Computed values

[r2SCAN] scandium niobate (ScNbO4) (Pnc2, No. 30), (010) face: surface energy σ = 1.57 J/m^2
[r2SCAN] Ho4CSe3 (Cmmm), (201) surface: surface energy σ = 0.68 J/m^2